r²SCANh run on TiPbO₃ (space group Pm3̄m), on the lattice of PbSnO3 finished: calculated band gap = 2.7 eV
PBEsol run on TaZr2W4Al (space group P4/mmm) (remark: doubtful: it includes the strain energy of another functional's geometry) finished: formation energy = 0.2 eV per atom